Calculated properties

the reaction SiCl3CH3* → SiCl2CH3* + Cl* on Si-terminated ZrSi2(021) (axes c < a < b) by r2SCAN+rVV10//rev-vdW-DF2 (remark: the same calculation in rev-vdW-DF2 missed its lab check; DFT didn't follow the whole path) => activation barrier from the adsorbed reactant 0.36 eV, energy of the transition state relative to the gas-phase reactant -0.05 eV
w-aluminum nitride, Cr_Al, energetically preferred configuration in each charge state by HSE06 (remark: not checked against measurements) => change in formation energy at a hydrostatic volume change of -1.5% (charge -1, Fermi level at the valence band top) 117 meV, change in formation energy at a hydrostatic volume change of +1.5% (charge -1, Fermi level at the valence band top) -117 meV, change in formation energy at -2% biaxial strain in the (001) plane (charge -1, Fermi level at the valence band top) 464 meV, change in formation energy at +2% biaxial strain in the (001) plane (charge -1, Fermi level at the valence band top) -527 meV, change in formation energy at -1% strain under uniaxial stress along [100] in the most favourable orientation (charge -1, Fermi level at the valence band top) 88 meV, change in formation energy at +1% strain under uniaxial stress along [100] in the most favourable orientation (charge -1, Fermi level at the valence band top) -96 meV
alpha-aluminium oxide, P_Al, energetically preferred configuration in each charge state by r²SCAN (remark: not checked against measurements) => relaxation volume (charge +2, Fermi level at the valence band top) -1.6 Å³, relaxation volume (charge +2, Fermi level at the conduction band bottom) 14.3 Å³, slope of the formation energy with tensile biaxial strain in the (001) plane (charge +2, Fermi level at the valence band top) 219 meV/%, slope of the formation energy with tensile strain under uniaxial stress along [100] (charge +2, Fermi level at the valence band top) 77 meV/%
the gas-phase oxygen transfer MoO2Cl2 + CO → MoOCl2 + CO2 by PW6B95-D3(BJ)//ωB97X-D3(BJ) (remark: the same calculation in ωB97M-V missed its lab check on transition metals' reaction enthalpies) => reaction enthalpy at 298 K 27.7 kJ/mol
the reaction Ta(cyclo[CCHCHCHCH])* → Ta* + cyclo[CCHCHCHCH]* on N-terminated ε-TaN(10-11) by r2SCAN+rVV10//rev-vdW-DF2 (remark: the same calculation in rev-vdW-DF2 missed its lab check; a much lower path may exist) => activation barrier from the adsorbed reactant 2.64 eV
the reaction Mo(CH2CHCH2)Cp(CO)2(g) + 1/8 (CH3)3CNH2(g) → Mo(s) + 11/4 CH3CCH(g) + 1/8 CH3CN(g) + 2 CO(g) by optB88-vdW//rev-vdW-DF2 (remark: this method missed its lab check, putting depositions too far uphill) => electronic reaction energy 6.25 eV, reaction free energy with each gas at 1 bar (200 °C) 2.84 eV, reaction free energy with each gas at 1 bar (300 °C) 2.20 eV, reaction free energy with each gas at 1 bar (400 °C) 1.57 eV
gallia (Ga2O3) (#12), cleavage along the (-201) plane, β-Ga₂O₃ prototype, setting b < c < a, cell angle β of 104° by r²SCAN (remark: this method missed its lab check; leaves out plastic flow and lattice trapping) => Griffith mode-I fracture toughness (lowest over the crack front's directions) 0.64 MPa m^0.5, Griffith mode-I fracture toughness (highest over the crack front's directions) 0.66 MPa m^0.5
Mo substituting for Si at the (110) twin boundary in MnP-type NiSi, 1.47 solute atoms per nm² by r²SCAN => shortest Mo-Si distance 2.38 Å, shortest Mo-Ni distance 2.46 Å, Bader charge of the Mo solute 0.59 e, expansion normal to the boundary, relative to the clean one 0.06 Å
uncovered (110) face of tungsten, Cl atom (in Cl4Ta; bonded to Ta, and to W of the surface; one of 3 alike) of reacted TaCl5 (split into Cl4Ta (on W) and Cl (on W)), adsorbed at an areal density of 0.88/nm² by r2SCAN ΔSCF on r2SCAN+rVV10 geometries (remark: not checked against measurements; other products may be lower) => core-level Cl 2p3/2 binding-energy shift (relative to Cl bonded to Ta in gaseous TaCl5, the mean over its unlike such atoms, after adding the adsorbate-free surface's work function) -2.11 eV, initial-state part of the Cl 2p3/2 shift (relative to Cl bonded to Ta in gaseous TaCl5, the mean over its unlike such atoms, after adding the adsorbate-free surface's work function) 0.24 eV, final-state (screening) part of the Cl 2p3/2 shift (relative to Cl bonded to Ta in gaseous TaCl5, the mean over its unlike such atoms, after adding the adsorbate-free surface's work function) -2.35 eV
monoclinic ZrO2 (P21/c) alloyed with Sr and Mo at 6.25% and 6.25% of the metal sites, respectively, cell and ions relaxed to zero stress, single Zr28Sr2Mo2O64 SQS cell by r2SCAN+rVV10 => mean Born effective charge of Sr 2.65 e, mean Born effective charge of Zr 5.36 e, mean Born effective charge of Mo 6.58 e, mean Born effective charge of O -2.63 e
H at the Σ5 (210)[001] symmetric tilt grain boundary of Cu (fcc), interstitial site, solute coverage 3.5 atoms/nm² by r²SCAN => shortest H-Cu distance 1.80 Å, Bader charge of the H solute -0.29 e, expansion normal to the boundary, relative to the clean one 0.09 Å
amorphous In-Ga mixed oxide with a molar In-to-Ga ratio of 2:1, O atom (bonded to 2 In and 2 Ga; 3.19 Å from the defect) at interstitial H (charge -1; as a hydroxyl; nearest metals In at 2.4 Å, In at 2.6 Å, In at 2.7 Å, In at 2.8 Å and Ga at 3.1 Å) by LAK on r2SCAN geometries (remark: such values missed their lab check; a learned potential made the glass; metals trap two of the electrons, and in HSE06 such forms are almost never as stable as charge +1) => quadrupole coupling C_Q of ¹⁷O 2.04 MHz
H-terminated Si(100)-(2×1), one H per surface dimer atom, reaction Si-H* + Si2Cl6 → Si-Cl* + SiH(SiCl3)Cl2, 1.18 nm² supercell by ωB97M-V//r2SCAN+rVV10 with a CCSD(T) cluster correction (remark: not checked against measurements) => reaction energy (from the separated reactants to the adsorbed products) -0.45 eV, reaction energy (from the separated reactants to the separated products) 0.02 eV, desorption energy of the gaseous product 0.47 eV
free-standing ZrO2 slab (parent phase: tetragonal P42/nmc, orientation: (110), cation layers: 6), NH3 adsorbed on both surfaces at 2 per 26 Å² each, indexed to lattice parameters 3.6, 3.6 and 5.2 Å by r2SCAN+rVV10 (remark: not checked against measurements; it may have no barrier to the lower form; only metastable) => change from the bulk in the spacing between cation layers 1 and 2 (counted from the surface, mean of both faces) -3.5 %, change from the bulk in the spacing between cation layers 2 and 3 (counted from the surface, mean of both faces) 1.7 %, change from the bulk in the spacing between cation layers 3 and 4 (counted from the surface, mean of both faces) -0.4 %
tetragonal (P42/nmc) HfO2 with La on 6.25% of the cation sites, compensating vacancies on 1.56% of the O sites and uncompensated vacancies on 1.56% of the O sites, stress-free, one quasi-random Hf30La2O62 cell by r2SCAN+rVV10 (remark: the tetragonal cell is distorted, and is tetragonal only on average) => effective coordination number of La 7.7, mean bond length of La 2.438 Å, effective coordination number of Hf 6.5, mean bond length of Hf 2.134 Å, effective coordination number of O 3.4, mean bond length of O 2.145 Å
rock salt GaN with Ti on 18.8% of the cation sites and compensating vacancies on 6.25% of the cation sites, stress-free, one quasi-random Ga36Ti9N48 cell by r²SCAN (remark: the same calculation in r2SCAN+rVV10 missed its lab check) => energy relative to the wurtzite phase 535.1 meV per formula unit